Task: estimate the rev-vdW-DF2 result for the reaction Al(N(CH3)2)2* → Al(N(CH3)2)* + N(CH3)2* on Al-terminated Al3Ti(110) (remark: this method puts whole depositions too far uphill).
Answer: reaction energy (each species adsorbed separately) 0.60 eV